Within DFT (PBEsol), triclinic NaLi3Sn2O6 (sodium lithium tin oxide) (space group P1, triclinic) is found to have a modulus of rigidity (Hill average) of 29.28 GPa, an isotropic Young's modulus in the Voigt–Reuss–Hill (VRH) scheme of 76.59 GPa, a highest Γ-point phonon frequency of the simulation cell of 671.9 cm⁻¹, a Hill-averaged Poisson ratio of 0.308, a longitudinal sound speed in the polycrystalline material of 5.040 km s⁻¹ and a polycrystalline transverse sound velocity of 2.654 km s⁻¹.
CaRh2GaSi (space group I4mm) was studied in PET-OMat-S (machine-learned potential), where its modulus of rigidity (Hill average) equals 50.94 GPa, its isotropic Young's modulus in the Voigt–Reuss–Hill (VRH) scheme equals 130.5 GPa, its C11 equals 163.8 GPa, its C12 equals 68.55 GPa, its C13 equals 72.06 GPa and its C33 equals 140.5 GPa.
Within MACE-MPA-0 (machine-learned potential), TiRhAs (space group F-43m) is found to have a modulus of rigidity (Hill average) of 42.93 GPa, an isotropic Young's modulus in the Voigt–Reuss–Hill (VRH) scheme of 117.7 GPa, a C11 of 203.7 GPa, a C12 of 126.3 GPa, a C44 of 46.01 GPa and a Hill-averaged Poisson ratio of 0.371.
tetragonal Ti4NbCo intermetallic (space group P4/mmm, tetragonal) was studied in MACE-MPA-0 (machine-learned potential) (remark: doubtful: it relaxed to a cell whose proportions differ from the given one's by over 8%), where its modulus of rigidity (Hill average) equals 21.11 GPa, its isotropic Young's modulus in the Voigt–Reuss–Hill (VRH) scheme equals 60.36 GPa, its C11 equals 183.0 GPa, its C12 equals 123.5 GPa, its C13 equals 131.5 GPa and its C33 equals 158.4 GPa.